Simulation summary

1. Mo in place of one Si atom 2.7 Å below the Si-terminated hexagonal MoSi2(10-11) surface: RPBE on rescaled rev-vdW-DF2 geometries (remark: the same calculation in rev-vdW-DF2 missed its lab check on pure metals) ΔE_sub (Mo from Mo(s), Si to Si(s)) 1.71 eV, segregation energy relative to the equivalent site 4.5 Å below the surface (negative if this site is favored) -0.53 eV